DFT results

amorphous In-Ga oxide (In:Ga = 2:1), In atom (bonded to 6 O at 2.08 to 2.42 Å), defect-free, quenched sample 1 by HSE06 on r²SCAN geometries (remark: such values missed their lab check, which had only other elements; a learned potential made the glass) => ¹¹⁵In quadrupole coupling C_Q (eQV_zz/h) 354 MHz
gaseous HfF2(OH)2, name: difluorodihydroxohafnium by B2GP-PLYP-D3(BJ)//ωB97X-D3(BJ) (remark: not checked against measurements; the ion is at best metastable) => first VDE of the corresponding monoanion 1.59 eV
bare ruthenium(0001), bis(cyclopentadienyl)dimethylhafnium adsorbed on a full inhibitor layer of pyridine (bound by pyridine → pyridine*; 2.5 per nm²), 1.57 nm² cell by r²SCAN+rVV10 (remark: not checked against measurements) => adsorption energy of the intact molecule, negative when bound -0.81 eV
gas-phase dissociative ionization e⁻ + Cu(dmap)2 → Cu(dmap) + dmap⁺ (rearranged) + 2 e⁻, dmap: 1-dimethylamino-2-propoxo by ωB97M-V//ωB97X-D3(BJ) (remark: not checked against measurements) => thermochemical threshold at 0 K 8.47 eV
a free-standing (111) film of 5 cation layers cut from polar orthorhombic (Pca21) ZrO2, polar axis c, with 2 × (O replaced by 2 F) on each face per 46 Å² cell by r²SCAN+rVV10 (remark: not checked against measurements; includes the effect of the field from its faces' net charge; it may have no barrier to the lower form; only metastable) => area-normalized excess energy ΔE/2A (average of both faces, relative to the crystal and free HF and H₂O at 0 K) 0.047 J/m², E_form referenced to monoclinic P21/c bulk and free molecular HF and H₂O at 0 K 48.3 meV per cation, reaction energy relative to the bare film per O replaced by 2 F, consuming HF and releasing H₂O (negative if favorable) -2.201 eV, energy relative to the most stable structure found for this film 18 meV per cation
reaction AlCpCl2* → AlCpCl* + Cl* on Al/Ir-terminated IrAl(110) by harmonic transition-state theory on RPBE//rev-vdW-DF2 (remark: the saddle has no imaginary mode on a rigid slab) => log10 of the rate constant of the forward reaction in s⁻¹ at 200 °C 7.8, log10 of the rate constant of the forward reaction in s⁻¹ at 300 °C 8.6, log10 of the rate constant of the forward reaction in s⁻¹ at 400 °C 9.2, log10(k_rev/s⁻¹) at 300 °C, per site at unit coverages 8.0, log10 of the reaction probability per incident gas molecule at 300 °C -0.1
corundum (Al₂O₃), Br_O by DD-RSH-CAM => shortest Br–O separation, defect charge +3 1.78 angstrom, Br dopant offset from the lattice site at q = +3 0.78 angstrom, shortest Br–Al separation, defect charge +1 2.19 angstrom, Br dopant offset from the lattice site at q = +1 0.18 angstrom, shortest Br–Al separation, defect charge -1 2.21 angstrom, Br dopant offset from the lattice site at q = -1 0.20 angstrom
pristine (100) surface of TiN, reaction pyridine → C5H4N* + H* (by C-H scission, on the surface's metal atoms), 1.16 nm² cell by r²SCAN+rVV10 (remark: this method missed its lab check on barriers; its electronic state is in doubt) => activation barrier relative to the adsorbed state 1.31 eV, transition-state energy relative to the separated reactants -0.03 eV
clean silicon (001) surface with a 2×1 reconstruction, reaction SiH2Cl2(g) → SiHCl2* + H* (dissociative adsorption) at the two atoms of one dimer (bare Ge and bare Ge), 2.36 nm² cell by HSE06-D3(BJ)//r²SCAN+rVV10 (remark: not checked against measurements) => adsorption energy before reaction (negative if bound) -0.58 eV, reaction energy from separated reactants to product -1.87 eV
unsupported single-layer h-BN containing one B monovacancy (V_B) with a single F atom on it, at the transition state for passing through by r²SCAN+rVV10 (remark: within the noise) => harmonic wavenumber of the guest with the sheet held still (3rd highest mode, negative if imaginary) -87 cm-1
the reaction SiO* → O* + Si* on Ir(211) by harmonic transition-state theory on optB88-vdW//rev-vdW-DF2 (remark: the same calculation in rev-vdW-DF2 missed its lab check on barriers; the saddle has no imaginary mode on a rigid slab) => log10 of the rate constant of the forward reaction in s⁻¹ at 200 °C -0.4, log10 of the rate constant of the forward reaction in s⁻¹ at 300 °C 1.9, log10 of the rate constant of the forward reaction in s⁻¹ at 400 °C 3.6, log10(k_rev/s⁻¹) at 300 °C, per site at unit coverages 2.1, log10 of the reaction probability per incident gas molecule at 300 °C 0.0
amorphous In-Ga-Zn oxide (In:Ga:Zn = 5:1:6), nearest metal to an H on metal at an O vacancy holding one H (charge +1) by HSE06 on r²SCAN geometries (remark: such values missed their lab check; a learned potential made the glass) => gallium-71 quadrupolar coupling magnitude C_Q averaged across 4 sites where the atom is gallium 15.6 MHz, smallest absolute ⁷¹Ga NQCC (C_Q) across 4 sites where that atom is Ga 13.9 MHz, absolute ⁷¹Ga C_Q (highest of 4 sites where that metal is Ga) 17.5 MHz, SD (1σ) of absolute ⁷¹Ga C_Q values (4 Ga sites) 1.6 MHz